crystal; space group; case; theory; work function Φ [eV]
Co2La6N(110); C2/m; thickness t = 3.7 Å; DFT (PBEsol); 2.47
Al4CoRh5(110); P4/mmm; thickness t = 8.3 Å; vdW-DF; 4.61